[DFT (r2SCAN)] orthorhombic Cd6Se4TeS in C222, #21: hole effective mass mh* harmonically averaged over directions = 0.260 m_e, arithmetic mean of the Voigt and Reuss shear moduli = 15.27 GPa, Young's modulus (Voigt–Reuss–Hill average) = 41.65 GPa, mixing energy relative to Cd3Se2Te and Cd3Se2S in the I-4m2 structure = 1.942 meV/atom, Poisson's ratio from the Hill-averaged bulk and shear moduli = 0.364, longitudinal acoustic velocity (polycrystalline average) = 3.626 km/s
[DFT-PBEsol] hexagonal TaNiSi in P-62m, #189: compression modulus = 229 GPa
[hybrid DFT (HSE06)] hexagonal CaAu3Zn3(0001) surface in P63/m, #176, 10.5 Å film: theoretical band-gap energy = 0.0 eV
[PET-MAD-S 1.6 (machine-learned potential)] cubic Hf4Zr4MoW3Ir4 in P-43m, #215: S-wave velocity of the polycrystalline material = 2.085 km/s, Debye temperature (elastic) = 266.1 K
[PET-OMAD-S (machine-learned potential)] Ba2PdPH in P21/m: lowest optical phonon frequency at Γ (imaginary shown as negative) = 58.81 cm^-1
[MS-PBEl] TiRh3 in Pm-3m, (111) surface, 13.2 Å film: workfunction = 4.6 eV
[DFT-PBEsol] tetragonal Ni6AuCu2Sn3 in I4/mmm, #139, neutral nickel-site vacancy (8-fold site), 24-atom cell, from the pure elements: E_f = 0.2 eV
[DFT-PBEsol] LaPdGe2Si, (100) film, about 11 Å thick (on the ordered crystal's own axes), with Y for the outermost La: average nearest-neighbour interatomic distance = 2.568 Å, vertical distance between the top and bottom atoms = 9.214 Å, nearest-neighbor distance between a substituted site and the rest of the film = 2.931 Å